B3LYP-D4/C-PCM gives the intermediate in the aqueous cleavage of the Si-F bond of Si(OH)3-F by acid hydrolysis with H3O⁺ (no further explicit waters, etchant at 1 mol/L, associative path; at this point: adduct) a Si–F_LG distance (LG: leaving group) of 1.611 Å.